{"compound": "VW2CN2", "space_group": "P-6m2, no. 187", "system": "neutral vacant vanadium site, calculated in a cell of 24 atoms", "method": "BLYP", "density of states within about 0.4 eV of the Fermi level [states/eV per atom]": 0.351}
{"compound": "Sr2AlPbBi4", "space_group": "Pmma, no. 51", "method": "DFT (PBEsol)", "density of states within about 0.4 eV of the Fermi level [states/eV per atom]": 0.477}
{"compound": "TiTa5Pt2", "space_group": "P-4m2", "system": "neutral Pt vacancy, 32-atom cell", "method": "HSE06 hybrid DFT", "density of states within about 0.4 eV of the Fermi level [states/eV per atom]": 0.585}
{"compound": "Mg2Co2Ge", "space_group": "C2/m, no. 12", "system": "zinc dopant on a germanium site, substitution level 1/6", "method": "DFT (PBEsol)", "density of states within about 0.4 eV of the Fermi level [states/eV per atom]": 0.590}
{"compound": "TaNb3As2P2", "space_group": "C2, no. 5", "system": "neutral vacant arsenic site (site 2 of 2), calculated in a cell of 32 atoms", "method": "r2SCAN meta-GGA", "density of states within about 0.4 eV of the Fermi level [states/eV per atom]": 0.347}
{"compound": "Sb8Te3", "space_group": "C2/m, no. 12", "method": "r2SCAN+D4", "density of states within about 0.4 eV of the Fermi level [states/eV per atom]": 0.159}
{"compound": "TaNiPdAu", "space_group": "F222", "method": "r2SCAN meta-GGA", "density of states within about 0.4 eV of the Fermi level [states/eV per atom]": 0.651, "shear modulus (Hill average) [GPa]": 63.22, "Young's modulus (Hill average) [GPa]": 173.3, "energy of mixing from TaPd2Au and TaNi2Au in the I4/mmm structure [meV/atom]": 37.58, "Poisson's ratio (Hill average)": 0.371, "longitudinal speed of sound in a polycrystal [km/s]": 4.501}
{"compound": "Zr3Sc3Sn2", "space_group": "Fmmm, no. 69", "method": "HSE12", "density of states within about 0.4 eV of the Fermi level [states/eV per atom]": 0.823}
{"compound": "La3Pd4Zn4", "space_group": "C2/m, no. 12", "system": "platinum dopant on a palladium site (next to 3 La and 6 Zn), substitution level 1/12", "method": "r2SCAN+SOC", "density of states within about 0.4 eV of the Fermi level [states/eV per atom]": 0.519}
{"compound": "delta-FeAl3Si2", "space_group": "Pbcn, no. 60", "system": "arsenic dopant on a silicon site, substitution level 1/8", "method": "optB86b-vdW", "density of states within about 0.4 eV of the Fermi level [states/eV per atom]": 0.242}
{"compound": "TaNb2N3", "space_group": "P-3m1", "system": "Zr substituting for Nb (site 1 of 2), 1 in 16", "method": "DFT (PBEsol)", "density of states within about 0.4 eV of the Fermi level [states/eV per atom]": 0.222}
{"compound": "Mg3Pd", "space_group": "P6_3cm, no. 185", "system": "neutral magnesium-on-palladium antisite defect, calculated in a cell of 24 atoms", "method": "r2SCAN+SOC", "density of states within about 0.4 eV of the Fermi level [states/eV per atom]": 0.380}
{"compound": "TiMo3S7Se", "space_group": "Pm, no. 6", "system": "neutral vacant sulfur site (site 3 of 7), calculated in a cell of 24 atoms", "method": "HSE06+D3(BJ)", "density of states within about 0.4 eV of the Fermi level [states/eV per atom]": 0.112}
{"compound": "Fe6GaGe", "space_group": "Amm2", "method": "r2SCAN meta-GGA", "density of states within about 0.4 eV of the Fermi level [states/eV per atom]": 0.562, "spin polarisation near the Fermi level [%]": -30.64, "largest spin moment on one atom [μB]": 2.526}
{"compound": "YRuAl11", "space_group": "P-1", "system": "neutral N interstitial, 26-atom cell", "method": "v2-sregTM", "density of states within about 0.4 eV of the Fermi level [states/eV per atom]": 0.373}
{"compound": "KLiHgF6", "space_group": "P312, no. 149", "method": "r2SCAN meta-GGA", "remark": "doubtful: the average over energy may be far from the value at the Fermi level itself, and can even change the other way", "density of states within about 0.4 eV of the Fermi level [states/eV per atom]": 0.609}